- Cs2CrClBr5 [I4mm], spins alternating (101) planes: MGGAC maximum local spin moment 2.831 μ_B
- LiFeSn2O6 [R3], parallel spins: HSE06 maximum local spin moment 4.193 μ_B